Computed values

4H-SiC (#186) / LDA / hole mass (harmonic mean over directions): 0.623 m_e [experiment: hole mass 1 m_e (4H, density-of-states)]
ordered Sn₀.₁Si₀.₄Ge₀.₅ (#82), ε_[001] = +0.5%, uniaxial / GGA-PBEsol / hole mass (harmonic mean over directions): 0.124 m_e / energy relative to the unstrained cell: 0.159 meV/atom / uniaxial stress, positive in tension: 0.488 GPa
ordered Mg₀.₅Zn₀.₅Cl₂ (#10) / PBE+D3(BJ) (remark: doubtful) / hole mass (harmonic mean over directions): 2.872 m_e
ordered In₀.₅Ga₀.₅N (#156) / GGA-PBEsol / hole mass (harmonic mean over directions): 0.141 m_e
alpha-quartz BeF2 (P3121) / r²SCAN (remark: doubtful) / hole mass (harmonic mean over directions): 6.016 m_e
CdSn₅S₆ (#6) / rVV10 / hole mass (harmonic mean over directions): 0.429 m_e
K₄TiSe₄ (#215) / GGA-PBEsol / hole mass (harmonic mean over directions): 2.985 m_e / shear modulus (Hill average): 9.11 GPa / Young's modulus (Hill average): 23.33 GPa / elastic constant C11: 35.82 GPa / elastic constant C12: 8.74 GPa
ordered Ba₀.₅Ca₀.₅ZrO₃ (#65) / WC / hole mass (harmonic mean over directions): 1.253 m_e